Q: What does HSE06 give for a Si dangling-bond site (backing atoms Si, Si, O) with incorporated hydrogen in the vicinity of the interface of HfSiO<sub>4</sub> with (001)-oriented Si (0.7 Å into the Si from interface 1, the upper (001) face of Si against HfSiO4) (remark: one site in one model)?
A: The total spin magnetization in charge state 0 is 0.00 μB.

Task: estimate the HSE06 result for a V_N–F complex near the SiO<sub>2</sub>/polar GaN interface (5.9 Å into the GaN from interface 2, the N face, (000-1), of GaN against SiO2) (remark: one site in one model).
Answer: total spin magnetization in charge state +2 0.00 μB, distance from the F atom to its nearest bonded neighbor, Ga, in the +2 charge state 2.171 Å and IAO charge of the F atom, charge state +2 -0.44 e

Q: What does HSE06 give for an As dangling bond (backed by two Ga and one Al) with added SH near the interface of Al2O3 on As-terminated GaAs(001) (1.0 Å into the GaAs from interface 2, the lower As-terminated (001) face of GaAs against Al2O3) (remark: one site in one model; the passivant also bonds to other atoms)?
A: The total spin magnetization in charge state 0 is 0.00 μB.

Q: What does HSE06 give for interstitial O atom in the vicinity of the a-ZrO<sub>2</sub>/a-Al<sub>2</sub>O<sub>3</sub> interface (4.3 Å into the amorphous ZrO2 from interface 1, bonded to 1 O + 2 Zr at charge +2, bonded to 3 Zr at charge -2) (remark: one site in one model; its depth differs with its charge)?
A: The total spin magnetization in charge state -2 is 0.00 μB, the distance from the O atom to its nearest bonded neighbor, Zr, in the -2 charge state is 2.031 Å and the IAO charge of the O atom, charge state -2 is -0.83 e.

Q: What does HSE06 give for a Si vacancy near the interface of Si4O5N2 on Si(001) (2.1 Å into the Si from interface 1, at a site bonded to 4 Si) (remark: one site in one model)?
A: The total spin magnetization in charge state -1 is 1 μB, the d(Si–Si), shortest across the vacancy in the -1 charge state is 2.64 Å and the Hirshfeld spin population of the most spin-polarized atom, Si, charge state -1 is 0.53 μB.

Q: What does HSE06 give for C on Si's site near the interface of SiO2 on the polar faces of 4H-SiC (1.3 Å into the amorphous SiO2 from interface 2, the C face, (000-1), of 4H-SiC against SiO2, at a site bonded to 4 O) (remark: one site in one model)?
A: The total spin magnetization in charge state +1 is 1 μB, the distance from the C atom to its nearest bonded neighbor, O, in the +1 charge state is 1.276 Å, the IAO charge of the C atom, charge state +1 is 0.76 e and the Hirshfeld spin population of the most spin-polarized atom, O, charge state +1 is 0.68 μB.

Q: What does HSE06 give for Al on Ga's site near the interface of amorphous Al2O3 on amorphous InGaZnO4 (2.2 Å into the amorphous InGaZnO4 from interface 1, at a site bonded to 5 O) (remark: one site in one model)?
A: The total spin magnetization in charge state +2 is 0.00 μB, the distance from the Al atom to its nearest bonded neighbor, O, in the +2 charge state is 1.724 Å and the IAO charge of the Al atom, charge state +2 is 1.24 e.

Task: estimate the HSE06 result for isolated Sn adatom on an unsupported 1T-PtSe<sub>2</sub> monolayer (remark: such sites, shapes and spins missed their lab check).
Answer: total magnetic moment (spin only) in charge state +2 0.0 μB, d<sub>NN</sub>(Sn–Se), q = +2 2.80 Å, height of the Sn atom above the outermost atomic plane (q = +2) 1.83 Å, q<sub>Bader</sub>(Sn), charge state +2 1.09 e, total magnetic moment (spin only) in charge state +1 1 μB and d<sub>NN</sub>(Sn–Se), q = +1 2.71 Å